[ωB97M-V//PBE0-D3(BJ)] gas-phase reaction GaMe3 + H2O → GaMe2(OH) + CH4 (remark: not checked against measurements; the barrier from the reactants' complex may be much higher): Δ‡H (one step, 298 K, from separated reactants) = 46.9 kJ/mol, ΔG^‡ at 298 K, 1 bar for one step, referenced to isolated reactants = 91 kJ/mol, ΔG^‡ at 500 K, 1 bar for one step, referenced to isolated reactants = 120 kJ/mol, ΔG^‡ at 700 K, 1 bar for one step, referenced to isolated reactants = 148 kJ/mol
[hybrid DFT (HSE06)] 4H-SiC, complex of a B-for-C substitution and a B-for-C substitution (B_C–B_C), in its lowest form at each charge (remark: not checked against measurements): Fermi level above E_V at which the stable charge state changes between 0 and -1, for a hydrostatic volume change of -1.5% = 1.178 eV, Fermi level above E_V at which the stable charge state changes between 0 and -1, for a hydrostatic volume change of +1.5% = 1.128 eV, (0/-1) charge transition level above the VBM at -2% biaxial strain in the (001) plane = 1.288 eV, (0/-1) charge transition level above the VBM at +2% biaxial strain in the (001) plane = 0.899 eV, ε(0/-1) − E_VBM for the lowest-energy orientation under [100] uniaxial stress at -1% strain = 1.225 eV, ε(0/-1) − E_VBM for the lowest-energy orientation under [100] uniaxial stress at +1% strain = 1.128 eV
[rev-vdW-DF2] Si2H6 adsorbed on bare Ti(0001), coverage 0.84 per nm², reacted: split into Si2H2 (on Ti) and 4 × H (on Ti), 4 Si-H bonds opened (remark: the same calculation in r2SCAN+rVV10 missed its lab check; the program warned about an electronic state): reaction energy for chemisorption from the gas, with reaction at the surface (negative = exothermic) = -7.11 eV
[PBE0-D3(BJ)//ωB97X-D3(BJ)] reactant complex of the gas-phase protolysis Ru(EtCp)(dmpd) + HCOOH → Ru(EtCp)(HCOO) + Hdmpd, singlet; Hdmpd: 2,4-dimethyl-1,3-pentadiene, dmpd: 2,4-dimethylpentadienyl (remark: not checked against measurements): enthalpy relative to the separated reactants at 298 K = -38.5 kJ/mol
[scalar-relativistic r²SCAN] isolated system of one neutral copper atom and one neutral lutetium atom, lowest electronic state found, spin-unrestricted: mean-square total spin ⟨S²⟩ at a distance of 0.8 Å = 2.04, mean-square total spin ⟨S²⟩ at a distance of 0.9 Å = 2.03, mean-square total spin ⟨S²⟩ at a distance of 1 Å = 2.05, mean-square total spin ⟨S²⟩ at a distance of 1.1 Å = 2.09, mean-square total spin ⟨S²⟩ at a distance of 1.2 Å = 2.13, mean-square total spin ⟨S²⟩ at a distance of 1.3 Å = 2.16
[DFT (r2SCAN)] amorphous In-Ga-Zn oxide (In:Ga:Zn = 5:1:3), Zn atom (bonded to 4 O; 3.92 Å from the defect) at an O vacancy (charge 0; the missing O was bonded to 3 In and 1 Zn; nearest metals Zn at 1.6 Å, In at 2.0 Å, In at 2.2 Å, In at 2.4 Å and In at 3.6 Å) (remark: such values missed their lab check; a learned potential made the glass; it may ionize in a larger cell): C_Q(⁶⁷Zn) = 16.7 MHz, EFG asymmetry parameter η = 0.41
[r²SCAN+rVV10] fully strained (unrelaxed in-plane) epitaxial Pd layer on Pt(111) (remark: this method missed its lab check on wetting; the slab's magnetism may be an artefact; this method wrongly makes the bulk metal magnetic): differential formation energy per atom of monolayer 1, unstrained bulk metal reference (wetting if negative) = -0.07 eV, differential formation energy per atom of monolayer 2 (reference: unstrained bulk metal) = -0.04 eV, differential formation energy per atom of monolayer 3 (reference: unstrained bulk metal) = 0.01 eV, difference in surface energy between the 1 ML-covered and clean substrate, film atoms referenced to the bulk metal = -0.16 J/m^2
[DFT (LDA)] Ca-Si co-doped wurtzite AlN with 8.33% Ca and 8.33% Si on the cation sites, (0001) film at +2% biaxial strain, one quasi-random Al40Ca4Si4N48 cell (remark: not checked against measurements): a-axis length = 3.186 Å, unit-cell edge c = 4.924 Å